Q: What does r2SCAN+rVV10 give for a Pa-3 CuS$_{2}$(100)/Fm-3m CoO(100) stack (remark: this method failed a lab check: work of separation)?
A: The work of interfacial separation is 1.10 J m⁻².